MACE-MPA-0 (machine-learned potential) predicts that Sc2NiAl8 (P4/mmm) has a lowest zone-center optical phonon frequency (negative if imaginary) of 122.8 1/cm. DFT-PBEsol predicts that Zr₃ZnGa₃Ge₂ (#189) has a lowest zone-center optical phonon frequency (negative if imaginary) of 82.42 1/cm. DFT-r2SCAN gives AgGa₄AlSe₈ (#111) a lowest zone-center optical phonon frequency (negative if imaginary) of 39.65 1/cm. DFT-PBEsol gives CuPtSb (#216) a lowest zone-center optical phonon frequency (negative if imaginary) of 137.7 1/cm. DFT-r2SCAN gives PbTi₂O₅ (#59) (under 1.5 GPa pressure) a lowest zone-center optical phonon frequency (negative if imaginary) of 40.57 1/cm, a one-third of the trace of the high-frequency dielectric tensor of 5.101 and a directionally averaged long-wavelength refractive index of 2.259. r2SCAN+D3(BJ) gives HfPt₂S₂Se₄ (#156) a lowest zone-center optical phonon frequency (negative if imaginary) of 21.29 1/cm. PET-OMat-S (machine-learned potential) gives Cd₃Hg₂Zn₂Se₇ (#160) a lowest zone-center optical phonon frequency (negative if imaginary) of 17.30 1/cm, a mean phonon thermal conductivity κ_ph at a temperature of 300 K of 1.533 W m⁻¹ K⁻¹, a κ_ph(300 K) perpendicular to the c axis of 1.598 W m⁻¹ K⁻¹, a lattice thermal conductivity parallel to c (300 K) of 1.404 W m⁻¹ K⁻¹ and an average lattice thermal conductivity of the isotopically pure crystal at 300 K of 1.546 W m⁻¹ K⁻¹. DFT-PBEsol predicts that Sr₂PtCu (#160) (using the Sr₂NiCu cell parameters) has a lowest zone-center optical phonon frequency (negative if imaginary) of 81.07 1/cm. DFT-PBEsol predicts that barium hexafluorozirconate (BaZrF₆) (#225) has a lowest zone-center optical phonon frequency (negative if imaginary) of 26.08 1/cm, a one-third of the trace of the high-frequency dielectric tensor of 1.915, a directionally averaged long-wavelength refractive index of 1.384 and a refractive index difference n_e − n_o of 0.000. DFT-r2SCAN predicts that ZrPd (#129) has a lowest zone-center optical phonon frequency (negative if imaginary) of 105.3 1/cm. DFT-r2SCAN gives Ca₂ZrFeO₆ (#225) a lowest zone-center optical phonon frequency (negative if imaginary) of -214.6 1/cm. PET-MAD-S 1.6 (machine-learned potential) predicts that potassium hexafluoroiodate (KIF₆) (#148) has a lowest zone-center optical phonon frequency (negative if imaginary) of -71.58 1/cm. HSE12s gives dhcp palladium (#194) (uniaxially strained by +1.6% along [112̄0]) a lowest zone-center optical phonon frequency (negative if imaginary) of 30.12 1/cm. PET-MAD-S 1.6 (machine-learned potential) predicts that Cd4SSeTe2 (R3m) has a lowest zone-center optical phonon frequency (negative if imaginary) of 24.95 1/cm. DFT-r2SCAN predicts that Mg₄Zn₄S₅Se₃ (#156) has a lowest zone-center optical phonon frequency (negative if imaginary) of 26.07 1/cm, a mean phonon thermal conductivity κ_ph at a temperature of 300 K of 9.152 W m⁻¹ K⁻¹, a κ_ph(300 K) perpendicular to the c axis of 10.92 W m⁻¹ K⁻¹, a lattice thermal conductivity parallel to c (300 K) of 5.620 W m⁻¹ K⁻¹ and an average lattice thermal conductivity of the isotopically pure crystal at 300 K of 9.558 W m⁻¹ K⁻¹. DFT-PBEsol gives V₂BC (#38) a lowest zone-center optical phonon frequency (negative if imaginary) of 272.7 1/cm. DFT-PBEsol predicts that Ta₄NiCo (#97) (uniaxially strained by +1% along [001]) has a lowest zone-center optical phonon frequency (negative if imaginary) of 70.23 1/cm. r2SCAN+rVV10 predicts that PbAs₂Te₄ (#166) (using the GeAs₂Te₄ cell parameters) has a lowest zone-center optical phonon frequency (negative if imaginary) of 40.81 1/cm. PET-MAD-S 1.6 (machine-learned potential) predicts that NbMo₅PtCu (#25) has a lowest zone-center optical phonon frequency (negative if imaginary) of 98.77 1/cm. DFT-PBEsol gives ScPt₂Ni (#123) a lowest zone-center optical phonon frequency (negative if imaginary) of 114.4 1/cm. PET-OMAD-S (machine-learned potential) gives B₂Al₃N₃P₂ (#160) a lowest zone-center optical phonon frequency (negative if imaginary) of 32.47 1/cm. MACE-MPA-0 (machine-learned potential) predicts that ZrPtNi₄ (#216) (under 2.5 GPa pressure) has a lowest zone-center optical phonon frequency (negative if imaginary) of 105.3 1/cm. DFT-r2SCAN predicts that Ca₂SnSiAs₄ (#82) has a lowest zone-center optical phonon frequency (negative if imaginary) of 46.86 1/cm. SevenNet-0+D3(BJ) (machine-learned potential) gives Hf₂GeS₄Se₂ (#8) (using the Hf₂ZrS₄Se₂ cell parameters) a lowest zone-center optical phonon frequency (negative if imaginary) of 53.40 1/cm. MEAM (force field) predicts that Pd₃Cu₅ (#65) (uniaxially strained by +0.8% along [001]) has a lowest zone-center optical phonon frequency (negative if imaginary) of 86.20 1/cm. DFT-r2SCAN gives Pb4Se2STe (Cmmm) a lowest zone-center optical phonon frequency (negative if imaginary) of 15.94 1/cm. DFT-PBEsol gives KIrS₂ (#160) (uniaxially strained by +3% along [0001]) a lowest zone-center optical phonon frequency (negative if imaginary) of 95.75 1/cm. MACE-MPA-0 (machine-learned potential) predicts that MgBeSbH (#156) has a lowest zone-center optical phonon frequency (negative if imaginary) of 111.9 1/cm. DFT-HSE06 gives TaCu3 (Pm-3m) (on the lattice of TaCo3) a lowest zone-center optical phonon frequency (negative if imaginary) of 133.9 1/cm. DFT-r2SCAN gives Mg₂Cd₃Se₅ (#119) (biaxially strained by +1% in the (001) plane) a lowest zone-center optical phonon frequency (negative if imaginary) of 37.74 1/cm, a one-third of the trace of the high-frequency dielectric tensor of 5.428 and a directionally averaged long-wavelength refractive index of 2.330. PET-OMAD-S (machine-learned potential) gives ZrNbV₄ (#216) (uniaxially strained by -0.5% along [111]) a lowest zone-center optical phonon frequency (negative if imaginary) of 133.7 1/cm. DFT-r2SCAN predicts that ZrPtGa (#194) (uniaxially strained by +1.5% along [112̄0]) has a lowest zone-center optical phonon frequency (negative if imaginary) of 47.23 1/cm.